Calculated properties

CaLa2ZrO6 (calcium lanthanum zirconium oxide) (R-3, No. 148) | DD-r2SCANH | photon energy at which the absorption coefficient reaches 10 μm⁻¹: 7.058 eV | 589 nm reflectivity: 10.36 % | refractive index n (λ = 589 nm): 1.949 | optical constant k at λ = 589 nm: 0.000 | refractive index n (λ = 193 nm): 2.398 | optical constant k at λ = 193 nm: 0.000
HfO2 (hafnium oxide) (Pa-3, No. 205), using the PtO2 cell parameters | evGW@r2SCAN | photon energy at which the absorption coefficient reaches 10 μm⁻¹: 7.529 eV | 589 nm reflectivity: 12.12 % | refractive index n (λ = 589 nm): 2.068 | optical constant k at λ = 589 nm: 0.000 | refractive index n (λ = 193 nm): 2.458 | optical constant k at λ = 193 nm: 0.000; vs measured: unstrained HfO2 (phase not stated): refractive index 1.95 (infrared)